Calculated properties

initially bare Mo(211), after adsorbing 6.2 S per nm², 0.97 nm² cell by r2SCAN+rVV10 (remark: from a provisional projection; r2SCAN+rVV10's magnetism here may be an artefact) → ICOHP_avg,before of retained Mo–Mo back bonds for surface Mo that ends up bonded to 1 added S -2.28 eV, mean ICOHP of the intact Mo–Mo back bonds after modification, for surface Mo bonded to 1 added S -2.10 eV